crystal	symmetry	method	remark	result
Hf$_{2}$O$_{6}$Zr	Cm	r²SCAN	doubtful	direction-averaged hole mass m$_{h}$ (harmonic mean) 2.621 m0
BeMn$_{3}$Se$_{4}$	Cm	HSE	-	direction-averaged hole mass m$_{h}$ (harmonic mean) 0.904 m0; max. atomic spin moment m$_{s}$ 4.489 μB
BiGaO$_{6}$Zn$_{2}$	R3	r²SCAN	-	direction-averaged hole mass m$_{h}$ (harmonic mean) 2.373 m0
ordered Cs$_{0.2}$Rb$_{0.8}$I	Immm	r²SCAN+D3(BJ)-ATM	-	direction-averaged hole mass m$_{h}$ (harmonic mean) 1.210 m0
Al$_{3}$B$_{2}$Ga$_{2}$P$_{7}$	R3m	GGA-PBEsol	-	direction-averaged hole mass m$_{h}$ (harmonic mean) 0.283 m0; arithmetic mean of the Voigt and Reuss shear moduli 56.24 GPa; Young's modulus E in the Hill approximation 141.3 GPa; elastic tensor component C$_{11}$ 167.1 GPa; elastic tensor component C$_{12}$ 54.15 GPa
Cs2NaAsBr2Cl4	I4/mmm	r²SCAN	-	direction-averaged hole mass m$_{h}$ (harmonic mean) 2.384 m0; max. Γ phonon freq. (computed cell) 254.8 cm-1
Br$_{6}$HgInRb	P312	GGA-PBEsol	doubtful	direction-averaged hole mass m$_{h}$ (harmonic mean) 2.838 m0
Mg5CdS2Se2Te2	P1	r²SCAN	-	direction-averaged hole mass m$_{h}$ (harmonic mean) 0.716 m0
Ba$_{2}$O$_{6}$PbTi	Fm$\bar{3}$m	LDA	doubtful	direction-averaged hole mass m$_{h}$ (harmonic mean) 1.190 m0
ordered In$_{0.5}$Ga$_{0.5}$YN$_{2}$	R3m	LDA	-	direction-averaged hole mass m$_{h}$ (harmonic mean) 0.424 m0
Pb$_{3}$SSe$_{3}$Sn	Pmm2	r²SCAN	doubtful	direction-averaged hole mass m$_{h}$ (harmonic mean) 0.252 m0
Ga$_{2}$STe$_{2}$	Cc	r²SCAN	-	direction-averaged hole mass m$_{h}$ (harmonic mean) 0.456 m0; max. Γ phonon freq. (computed cell) 344.4 cm-1; enthalpy of mixing ΔH$_{mix}$ from the I41md end members Ga$_{2}$S$_{3}$ and Ga$_{2}$Te$_{3}$ -16.46 meV/atom